First-principles data

Compound & System & Theory & Remark & Result \\
\hline
OH–Si(111) with 100% coverage of the atop sites & Cl atom (in Cl3Zr; bonded to Zr; one of 3 alike) of reacted ZrCl4 (split into Cl3Zr (on O) and Cl (with no bond to the surface)), at a coverage of 0.87/nm² & PBEsol ΔSCF on r²SCAN+rVV10 geometries & its lab check passed, but had no case like this; an idealized termination; other products may be lower & Cl 2p3/2 core ionization energy (relative to the vacuum level of the surface with no adsorbate, calibrated using one experimental peak) 203.16 eV \\
clean Co(0001) & Cl atom (bonded to W) of intact adsorbed WCl5, at a coverage of 1.19/nm² & RPBE ΔSCF on r²SCAN+rVV10 geometries & its lab check passed, but had no case like this; a charge-transfer final state, so the main line may lie higher & Cl 2p3/2 binding energy (referenced to the Fermi level, calibrated to one measured line) 197.84 eV \\
OH-covered β-Ga$_{2}$O$_{3}$(010) (terminal hydroxyl density 5.8 nm⁻², bridging hydroxyl density 5.8 nm⁻²) & Cl atom (in Cl3Ti; bonded to Ti; accepting an H bond from O) of the adsorbed product of the step O-H* + TiCl4 → O-TiCl3* + HCl, at a coverage of 0.73/nm² & HSE06 ΔSCF on r²SCAN+rVV10 geometries & its lab check passed, but had no case like this; the product may have lower forms & Cl 2p3/2 core ionization energy (relative to the vacuum level of the surface with no adsorbate, calibrated using one experimental peak) 204.07 eV \\
Si$_{0.5}$Ge$_{0.5}$(100)-2×1 with 1 ML of H (one on every dimer atom) & Cl atom (bonded to Ta; Cl-Ta 2.34 Å; one of 4 alike) of intact adsorbed TaCl5, at a coverage of 0.82/nm² & PBEsol ΔSCF on r²SCAN+rVV10 geometries & its lab check passed, but had no case like this; one random arrangement of the alloy & Cl 2p3/2 core ionization energy (relative to the vacuum level of the surface with no adsorbate, calibrated using one experimental peak) 203.62 eV \\
bare hexagonal La$_{2}$O$_{3}$(0001) surface & Cl atom (bonded to 2 La of the surface; accepting an H bond from O) of reacted HCl (split into Cl (on La) and H (on O)), at a coverage of 0.83/nm² & r²SCAN ΔSCF on r²SCAN+rVV10 geometries & its lab check passed, but had no case like this; other products may be lower; a little less sure, as it converged slowly & Cl 2p3/2 core ionization energy (relative to the vacuum level of the surface with no adsorbate, calibrated using one experimental peak) 202.50 eV \\
amorphous HfO$_{2}$ bearing 6.7 fluorine atoms per square nanometer & Cl atom (bonded to 2 F, and to O of the surface) of intact adsorbed ClF3, at a coverage of 0.84/nm² & r²SCAN ΔSCF on r²SCAN+rVV10 geometries & its lab check passed, but had no case like this; one small patch, and a learned potential made the glass; the surface is metastable, as it has a lower form; partly dissociated, with a bond stretched by over 18%; at best metastable, as a reacted form is lower; less sure, as electrons probably drifted into a level that the hole pulls down & Cl 2p3/2 core ionization energy (relative to the vacuum level of the surface with no adsorbate, calibrated using one experimental peak) 209.68 eV \\
OH/H-terminated Ge(100)-(2×1) (one of each per dimer, all OH on the same side of the dimer row) & Cl atom (in Cl3Zr; bonded to Zr; one of 3 alike) of the adsorbed product of the step O-H* + ZrCl4 → O-ZrCl3* + HCl, at a coverage of 0.78/nm² & PBEsol ΔSCF on r²SCAN+rVV10 geometries & its lab check passed, but had no case like this; the product may have lower forms & Cl 2p3/2 core ionization energy (relative to the vacuum level of the surface with no adsorbate, calibrated using one experimental peak) 202.89 eV \\
α-cristobalite SiO2(101) with 4.9 single silanols per nm² & Cl atom (in CH3AlClO3; bonded to Al; accepting an H bond from O) of the adsorbed product of the step O-AlMeCl* + O3 → O-AlCl(CH2-OOOH)* (earlier: AlMe2Cl monomer binds at O-H and loses Me as CH4), coverage 0.61 per nm² & HSE06 ΔSCF on r²SCAN+rVV10 geometries & its lab check passed, but had no case like this; the product may have lower forms & Cl 2p3/2 core ionization energy (relative to the vacuum level of the surface with no adsorbate, calibrated using one experimental peak) 204.91 eV \\